At the one-shot HSE06 on r2SCAN+rVV10 orbitals and geometries level, an unsupported (010) nanosheet comprising 6 cationic layers of antipolar Pbca-Hf$_{0.5}$Zr$_{0.5}$O$_2$ (2 O replaced (2 F for each) per 51 Å² surface cell per side, layer-by-layer Hf/Zr ordering, indices of the 10.0 × 5.2 × 5.1 Å bulk cell) (remark: not checked against measurements) shows a surface energy (mean of both faces, relative to the crystal and free HF and H2O at 0 K) of -0.10 J/m2, an energy relative to the bulk monoclinic (P21/c) phase and free HF and H2O at 0 K of 28.0 meV per cation and an energy of the crystal that it was cut from relative to the bulk monoclinic (P21/c) phase of 54.8 meV per cation.